crystal & symmetry & system & functional & remark & result \\
\hline
PdSSe & Pca2$_{1}$ & ε$_{biax}$ = +1.5% in the (010) plane & rev-vdW-DF2 & doubtful & energy relative to the unstrained cell 3.176 meV/atom \\
CoGe$_{2}$Ni$_{3}$Si$_{2}$ & Pm & under +6.75% shear between [001] and [010] & PET-MAD-S 1.6 (machine-learned potential) & - & energy relative to the unstrained cell 16.77 meV/atom; shear stress 6.327 GPa \\
NbP$_{2}$Ta & Imm2 & +3% biaxial strain in (001), no Poisson relaxation & PET-OMAD-S (machine-learned potential) & - & energy relative to the unstrained cell 38.29 meV/atom; mean in-plane stress, positive in tension 12.44 GPa \\
Bi$_{4}$SeTe$_{5}$ & - & two-dimensional crystal, uniaxial strain ε$_{xx}$ = +2%, x ∥ shortest lattice vector & GGA-PBE & - & energy relative to the unstrained cell 1.874 meV/atom; uniaxial stress, positive in tension 0.985 N/m \\
OSn & - & two-dimensional crystal, biaxial strain ε$_{∥}$ = +1% & GGA-PBEsol & - & energy relative to the unstrained cell 1.654 meV/atom; mean in-plane stress, positive in tension 0.755 N/m \\
Ge$_{3}$Si$_{2}$Sn & Cc & ε$_{biax}$ = +1.5% in the (001) plane & GGA-PBE & - & energy relative to the unstrained cell 4.859 meV/atom; mean in-plane stress, positive in tension 2.170 GPa \\
CoFe$_{3}$S$_{2}$Se$_{2}$ & Pm & uniaxial [100] strain of -2% & PET-OMat-S (machine-learned potential) & - & energy relative to the unstrained cell 3.090 meV/atom; uniaxial stress, positive in tension -3.856 GPa \\
Au$_{3}$Cu$_{4}$PdSn$_{4}$ & Amm2 & ε = -2.25% along [100], all other strain components zero & GGA-PBE & doubtful & energy relative to the unstrained cell 4.996 meV/atom \\
In$_{3}$O$_{6}$Sc & P$\bar{3}$m1 & ε = +1.6% along [11$\bar{2}$0], all other strain components zero & GGA-PBE & - & energy relative to the unstrained cell 2.147 meV/atom; uniaxial stress, positive in tension 3.473 GPa \\
LiSbSe2 & I41/amd & +1.5% biaxial strain in the (100) plane, other dimensions held & GGA-PBE & - & energy relative to the unstrained cell 3.398 meV/atom; mean in-plane stress, positive in tension 1.460 GPa \\
In$_{2}$PSb & P3m1 & ε$_{biax}$ = +1% in the (0001) plane & MACE-MPA-0 (machine-learned potential) & - & energy relative to the unstrained cell 1.876 meV/atom; mean in-plane stress, positive in tension 0.954 GPa \\
AsGaInP & R3m & uniaxial [11$\bar{2}$0] strain of -0.75% & GGA-PBE & - & energy relative to the unstrained cell 0.425 meV/atom; uniaxial stress, positive in tension -0.693 GPa \\
TlMnF3 & Pm-3m & +2.25% uniaxial strain along [001], other dimensions held & PET-OMat-S (machine-learned potential) & - & energy relative to the unstrained cell 2.377 meV/atom; uniaxial stress, positive in tension 2.024 GPa \\
HfO$_{8}$Ti$_{3}$ & Cmmm & ε$_{biax}$ = -0.5% in the (001) plane & GFN1-xTB (tight binding) & - & energy relative to the unstrained cell 0.428 meV/atom; mean in-plane stress, positive in tension -1.400 GPa \\
Suzuki phase F$_{8}$Li$_{6}$Mg & - & ε$_{biax}$ = +1% in the (110) plane & PET-MAD-S 1.6 (machine-learned potential) & - & energy relative to the unstrained cell 0.753 meV/atom; mean in-plane stress, positive in tension 1.327 GPa \\
CNNbZr & P4/mmm & ε = -1.5% along [100], all other strain components zero & MACE-MPA-0 (machine-learned potential) & - & energy relative to the unstrained cell 4.367 meV/atom; uniaxial stress, positive in tension -8.079 GPa \\